Computed values

MgSc<sub>2</sub>ZrO (P4/mmm, tetragonal) was studied in LDA, where its elastic constant C33 equals 225.2 GPa, its elastic constant C44 equals 69.04 GPa, its Poisson's ratio (Hill average) equals 0.240, its longitudinal speed of sound in a polycrystal equals 6.880 km/s, its transverse speed of sound in a polycrystal equals 4.024 km/s and its elastic Debye temperature equals 517.1 K.

TaNi<sub>6</sub>Tl (P4/mmm, tetragonal) was studied in PBEsol, where its elastic constant C33 equals 286.1 GPa, its elastic constant C44 equals 109.0 GPa, its Poisson's ratio (Hill average) equals 0.298, its longitudinal speed of sound in a polycrystal equals 5.149 km/s, its transverse speed of sound in a polycrystal equals 2.761 km/s and its elastic Debye temperature equals 396.7 K.

Ti<sub>3</sub>Se<sub>5</sub>Te (P3m1, trigonal) was studied in rVV10, where its elastic constant C33 equals 42.59 GPa, its elastic constant C44 equals 12.73 GPa and its Poisson's ratio (Hill average) equals 0.252.

Within CAM-B3LYP, AgBiF<sub>4</sub> (I4<sub>1</sub>/amd, tetragonal) is found to have an elastic constant C33 of 138.7 GPa, an elastic constant C44 of 23.49 GPa, a Poisson's ratio (Hill average) of 0.365, a longitudinal speed of sound in a polycrystal of 3.944 km/s, a transverse speed of sound in a polycrystal of 1.817 km/s and an elastic Debye temperature of 245.0 K.

LiScAlBiO6 (R3) was studied in BEEF-vdW, where its elastic constant C33 equals 231.6 GPa, its elastic constant C44 equals 65.19 GPa, its highest zone-centre vibration of the computed cell equals 652.2 cm⁻¹, its Poisson's ratio (Hill average) equals 0.273, its longitudinal speed of sound in a polycrystal equals 6.205 km/s and its transverse speed of sound in a polycrystal equals 3.468 km/s.

YSc<sub>4</sub>InN<sub>6</sub> (P-3m1, trigonal) was studied in PBEsol, where its elastic constant C33 equals 392.4 GPa, its elastic constant C44 equals 120.6 GPa, its Poisson's ratio (Hill average) equals 0.225, its longitudinal speed of sound in a polycrystal equals 8.330 km/s, its transverse speed of sound in a polycrystal equals 4.963 km/s and its elastic Debye temperature equals 715.8 K.

CaPd<sub>2</sub>AgZn<sub>2</sub> (P-3m1, trigonal) was studied in PBEsol, where its elastic constant C33 equals 66.24 GPa, its elastic constant C44 equals 25.66 GPa, its Poisson's ratio (Hill average) equals 0.332, its longitudinal speed of sound in a polycrystal equals 3.817 km/s, its transverse speed of sound in a polycrystal equals 1.912 km/s and its elastic Debye temperature equals 245.2 K.

Within PBEsol, YScCu<sub>2</sub>Ge<sub>2</sub> (P3m1, trigonal) is found to have an elastic constant C33 of 146.8 GPa, an elastic constant C44 of 79.93 GPa, a Poisson's ratio (Hill average) of 0.225, a longitudinal speed of sound in a polycrystal of 5.539 km/s, a transverse speed of sound in a polycrystal of 3.299 km/s and an elastic Debye temperature of 422.2 K.

ScZr<sub>4</sub> (I4/m, tetragonal) was studied in PBEsol, where its elastic constant C33 equals 109.9 GPa, its elastic constant C44 equals 47.57 GPa, its Drude plasma energy (mean over directions) equals 4.562 eV, its Drude plasma energy (in the basal plane) equals 4.502 eV, its Drude plasma energy (along c) equals 4.679 eV and its resistivity times mean free path, ρλ (mean over directions) equals 8.673 10⁻¹⁶ Ω m².

Within PBEsol, LaYPd<sub>2</sub>Ga<sub>2</sub> (P-3m1, trigonal) is found to have an elastic constant C33 of 80.66 GPa, an elastic constant C44 of 14.80 GPa, a Drude plasma energy (mean over directions) of 4.147 eV, a Drude plasma energy (in the basal plane) of 4.208 eV, a Drude plasma energy (along c) of 4.021 eV and a resistivity times mean free path, ρλ (mean over directions) of 13.21 10⁻¹⁶ Ω m².

Within LDA, Pb<sub>3</sub>CGe<sub>2</sub> (I-4m2, tetragonal) is found to have an elastic constant C33 of 86.64 GPa, an elastic constant C44 of 36.93 GPa, a Poisson's ratio (Hill average) of 0.291, a longitudinal speed of sound in a polycrystal of 3.362 km/s, a transverse speed of sound in a polycrystal of 1.825 km/s and an elastic Debye temperature of 207.7 K.

Within rVV10, SnWS<sub>3</sub>Se (P3m1, trigonal) is found to have an elastic constant C33 of 44.74 GPa, an elastic constant C44 of 10.83 GPa and a Poisson's ratio (Hill average) of 0.263.

Within optB88-vdW, BaLu<sub>2</sub>Se<sub>3</sub> (P-3m1, trigonal) is found to have an elastic constant C33 of 84.69 GPa, an elastic constant C44 of 52.82 GPa, a Poisson's ratio (Hill average) of 0.303, a longitudinal speed of sound in a polycrystal of 3.688 km/s, a transverse speed of sound in a polycrystal of 1.960 km/s and an elastic Debye temperature of 219.3 K.

YZnBC (P4/nmm, tetragonal) was studied in PBEsol, where its elastic constant C33 equals 276.8 GPa, its elastic constant C44 equals 74.62 GPa, its Poisson's ratio (Hill average) equals 0.240, its longitudinal speed of sound in a polycrystal equals 6.447 km/s, its transverse speed of sound in a polycrystal equals 3.770 km/s and its elastic Debye temperature equals 531.3 K.

LaAgCuZn<sub>3</sub> (P-6m2, hexagonal) was studied in PBEsol, where its elastic constant C33 equals 163.4 GPa, its elastic constant C44 equals 42.14 GPa, its Drude plasma energy (mean over directions) equals 4.921 eV, its Drude plasma energy (in the basal plane) equals 4.746 eV, its Drude plasma energy (along c) equals 5.253 eV and its resistivity times mean free path, ρλ (mean over directions) equals 12.74 10⁻¹⁶ Ω m².

Within rVV10, Ta<sub>2</sub>Nb<sub>2</sub>S<sub>7</sub>Se (P3m1, trigonal) is found to have an elastic constant C33 of 53.79 GPa, an elastic constant C44 of 14.39 GPa and a Poisson's ratio (Hill average) of 0.237.

Within PBEsol, TiW<sub>2</sub>Pt<sub>2</sub>Al<sub>3</sub> (P4mm, tetragonal) is found to have an elastic constant C33 of 344.3 GPa, an elastic constant C44 of 81.12 GPa and a Poisson's ratio (Hill average) of 0.352.

Within PBEsol, CaTe<sub>2</sub> (I4/mcm, tetragonal) is found to have an elastic constant C33 of 59.22 GPa, an elastic constant C44 of 23.39 GPa and a Poisson's ratio (Hill average) of 0.262.

Ti<sub>2</sub>CAs (P6<sub>3</sub>/mmc, hexagonal) was studied in PBEsol, where its elastic constant C33 equals 315.5 GPa, its elastic constant C44 equals 158.4 GPa, its Poisson's ratio (Hill average) equals 0.294, its longitudinal speed of sound in a polycrystal equals 7.121 km/s, its transverse speed of sound in a polycrystal equals 3.847 km/s and its elastic Debye temperature equals 545.0 K.

Within PBEsol, TaMo<sub>4</sub>VC<sub>3</sub> (P3m1, trigonal) is found to have an elastic constant C33 of 481.9 GPa, an elastic constant C44 of 132.7 GPa, a Poisson's ratio (Hill average) of 0.262, a longitudinal speed of sound in a polycrystal of 6.989 km/s, a transverse speed of sound in a polycrystal of 3.969 km/s and an elastic Debye temperature of 570.5 K.

ZrTi2TaN4 (R3m) was studied in PBEsol, where its elastic constant C33 equals 477.4 GPa, its elastic constant C44 equals 220.6 GPa, its Poisson's ratio (Hill average) equals 0.258, its longitudinal speed of sound in a polycrystal equals 7.849 km/s, its transverse speed of sound in a polycrystal equals 4.481 km/s and its elastic Debye temperature equals 683.5 K.

Within r2SCAN, BaAgP (P-6m2, hexagonal) is found to have an elastic constant C33 of 94.16 GPa, an elastic constant C44 of 26.05 GPa, a Poisson's ratio (Hill average) of 0.250, a longitudinal speed of sound in a polycrystal of 4.154 km/s, a transverse speed of sound in a polycrystal of 2.399 km/s and an elastic Debye temperature of 267.1 K.

Ti2Ta2N3 (I4/mmm) was studied in PBEsol, where its elastic constant C33 equals 632.9 GPa, its elastic constant C44 equals 131.9 GPa, its Poisson's ratio (Hill average) equals 0.266, its longitudinal speed of sound in a polycrystal equals 6.891 km/s, its transverse speed of sound in a polycrystal equals 3.889 km/s and its elastic Debye temperature equals 578.2 K.

Within HSE06, SrHfPt (P4/nmm, tetragonal) is found to have an elastic constant C33 of 56.53 GPa, an elastic constant C44 of 21.49 GPa, a Poisson's ratio (Hill average) of 0.296, a longitudinal speed of sound in a polycrystal of 3.105 km/s, a transverse speed of sound in a polycrystal of 1.671 km/s and an elastic Debye temperature of 183.9 K.

Within HSE06, Zr<sub>4</sub>SnPN<sub>2</sub> (P-6m2, hexagonal) is found to have an elastic constant C33 of 304.5 GPa, an elastic constant C44 of 121.5 GPa, a Poisson's ratio (Hill average) of 0.263, a longitudinal speed of sound in a polycrystal of 6.483 km/s, a transverse speed of sound in a polycrystal of 3.676 km/s and an elastic Debye temperature of 482.2 K.

In<sub>4</sub>NP<sub>2</sub>Sb (P3m1, trigonal) was studied in HSE06, where its elastic constant C33 equals 133.6 GPa, its elastic constant C44 equals 24.60 GPa, its Poisson's ratio (Hill average) equals 0.316, its Vickers hardness (empirical estimate) equals 4.183 GPa, its longitudinal speed of sound in a polycrystal equals 4.346 km/s and its transverse speed of sound in a polycrystal equals 2.253 km/s.

Hf<sub>5</sub>Pd (P4/mmm, tetragonal) was studied in PBEsol, where its elastic constant C33 equals 141.2 GPa, its elastic constant C44 equals 75.10 GPa, its Poisson's ratio (Hill average) equals 0.327, its longitudinal speed of sound in a polycrystal equals 3.702 km/s, its transverse speed of sound in a polycrystal equals 1.879 km/s and its elastic Debye temperature equals 230.2 K.

K3AuC4N4 (R3c) was studied in PBEsol, where its elastic constant C33 equals 30.17 GPa, its elastic constant C44 equals 4.66 GPa, its Poisson's ratio (Hill average) equals 0.349, its longitudinal speed of sound in a polycrystal equals 2.777 km/s, its transverse speed of sound in a polycrystal equals 1.339 km/s and its elastic Debye temperature equals 165.1 K.

Within PBEsol, Cu<sub>3</sub>Mn (R-3m, rhombohedral) (remark: not the ground state) is found to have an elastic constant C33 of 242.1 GPa, an elastic constant C44 of 34.68 GPa and a largest spin moment on one atom of 3.167 μB.

Ag2BeBr4 (I-42m, no. 121) was studied in GFN1-xTB (tight binding), where its elastic constant C33 equals 30.25 GPa, its elastic constant C44 equals 5.94 GPa, its highest zone-centre vibration of the computed cell equals 522.7 cm⁻¹, its Poisson's ratio (Hill average) equals 0.391, its longitudinal speed of sound in a polycrystal equals 2.369 km/s and its transverse speed of sound in a polycrystal equals 1.001 km/s.

Within PBEsol, CdSiF<sub>6</sub> (R-3, rhombohedral) is found to have an elastic constant C33 of 65.04 GPa, an elastic constant C44 of 36.45 GPa, a Poisson's ratio (Hill average) of 0.138, a longitudinal speed of sound in a polycrystal of 3.483 km/s, a transverse speed of sound in a polycrystal of 2.257 km/s and an elastic Debye temperature of 316.1 K.

Within PBEsol, BaTa<sub>2</sub>F<sub>6</sub> (P-31m, trigonal) is found to have an elastic constant C33 of 139.3 GPa, an elastic constant C44 of 43.83 GPa, a Poisson's ratio (Hill average) of 0.311, a longitudinal speed of sound in a polycrystal of 4.462 km/s, a transverse speed of sound in a polycrystal of 2.337 km/s and an elastic Debye temperature of 317.7 K.